Calculated properties

tetragonal Hf₀.₅Zr₀.₅O₂ (P42/nmc) doped with carbon on 1.56% of the anion sites, charge-balanced by oxygen vacancies on 1.56% of the O sites, stress-free, one quasi-random Hf16Zr16CO62 cell by r2SCAN+rVV10 → ECN of C 4.0, average first-shell bond length of C 2.159 angstrom